First-principles data

When Y-substituted wurtzite Al0.83Sc0.17N (2.08% cation-site substitution) (fully relaxed, single Al39Sc8YN48 SQS, single domain) is calculated with r2SCAN+rVV10, the e33^clamped-ion is -0.50 C/m2, the internal-strain contribution to the piezoelectric constant e33 is 2.45 C/m2 and the unrelaxed-ion elastic constant C33 is 406 GPa.
We ran r2SCAN+rVV10 on w-GaN:(Mg,O) with Mg substituting 8.33% of cations and O substituting 8.33% of anions (fully relaxed, single Ga44Mg4N44O4 SQS, single domain) and found that its e33^clamped-ion is -0.79 C/m2, its internal-strain contribution to the piezoelectric constant e33 is 1.68 C/m2 and its unrelaxed-ion elastic constant C33 is 439 GPa.
When ZrO2:Fe (Pca2₁, 6.25% cation-site substitution, 1.56% of O sites vacant for charge balance) (fully relaxed (zero stress), one Zr30Fe2O63 SQS realization, single ferroelectric domain, Voigt axes 1 ∥ long lattice vector and 3 ∥ P counted from fluorite) is calculated with r2SCAN+rVV10, the e33^clamped-ion is 0.62 C/m2, the internal-strain contribution to the piezoelectric constant e33 is -1.93 C/m2 and the unrelaxed-ion elastic constant C33 is 423 GPa.
When wurtzite AlN with Zn on 16.7% of the cation sites and Ti on 16.7% of the cation sites ((0001) film at +3% biaxial strain, one quasi-random Al32Zn8Ti8N48 cell, single domain) is calculated with r2SCAN+rVV10, the e33^clamped-ion is -0.52 C/m2, the internal-strain contribution to the piezoelectric constant e33 is 3.12 C/m2 and the unrelaxed-ion elastic constant C33 is 372 GPa.
We ran r2SCAN+rVV10 on ZrO2:Zn (Pca2₁, 9.38% cation-site substitution, 4.69% of O sites vacant for charge balance) (fully relaxed (zero stress), one Zr29Zn3O61 SQS realization, single ferroelectric domain, Voigt axes 1 ∥ long lattice vector and 3 ∥ P counted from fluorite) and found that its e33^clamped-ion is 0.44 C/m2, its internal-strain contribution to the piezoelectric constant e33 is -1.41 C/m2 and its unrelaxed-ion elastic constant C33 is 399 GPa.
When ZrO2:La (Pca2₁, 6.25% cation-site substitution, 1.56% of O sites vacant for charge balance) ((001) film, -2% biaxial strain, Zr30La2O63 SQS cell, single domain, axis 1 = long axis, axis 3 ∥ P (fluorite reference)) is calculated with r2SCAN+rVV10 (remark: functionals disagree widely), the e33^clamped-ion is 0.64 C/m2 and the internal-strain contribution to the piezoelectric constant e33 is -1.55 C/m2.
When In-substituted wurtzite Al0.83Sc0.17N (2.08% cation-site substitution) (fully relaxed, single Al39Sc8InN48 SQS, single domain) is calculated with r2SCAN+rVV10, the e33^clamped-ion is -0.51 C/m2, the internal-strain contribution to the piezoelectric constant e33 is 2.40 C/m2 and the unrelaxed-ion elastic constant C33 is 413 GPa.
We ran r2SCAN+rVV10 on Hf0.5Zr0.5O2:Sr (Pca2₁, 3.12% cation-site substitution, 1.56% of O sites vacant for charge balance) ((001) film, -2% biaxial strain, Zr16Hf15SrO63 SQS cell, single domain, axis 1 = long axis, axis 3 ∥ P (fluorite reference)) and found that its e33^clamped-ion is 0.63 C/m2, its internal-strain contribution to the piezoelectric constant e33 is -1.60 C/m2 and its unrelaxed-ion elastic constant C33 is 442 GPa.